Simulation summary

clean Ta(110), surface Ta atom (bonded to 10 Ta, and to N of the adsorbate; level with the adsorbate-free surface's top heavy atom; one of 2 alike) beside adsorbed atomic N, adsorbate coverage of 0.81 per nm²; PBEsol ΔSCF on r2SCAN+rVV10 geometries; Ta 4f7/2 core-level binding energy (CLBE, Fermi-level reference, aligned to one measured peak): 22.26 eV; Ta 4f7/2 core-level shift with respect to the substrate line: 0.69 eV
clean c-TaN(100) with a distorted structure, surface Ta atom (bonded to 5 N, and to Cl of the adsorbate; 0.6 Å below the adsorbate-free surface's top heavy atom) beside the adsorbed product of the step MoO2Cl2 → MoO2Cl* + Cl*, adsorbate coverage of 0.65 per nm²; r2SCAN ΔSCF on r2SCAN+rVV10 geometries (remark: its lab check passed, but had no case like this; the thin slab distorts; the surface is metastable, as it has a lower form; the program warned about the relaxation's electronic state; the slab is probably too thin, so it may be 0.4 eV off; its calibration, in a metal, may not carry over; the product may have lower forms); Ta 4f7/2 core-level binding energy (CLBE, Fermi-level reference, aligned to one measured peak): 24.18 eV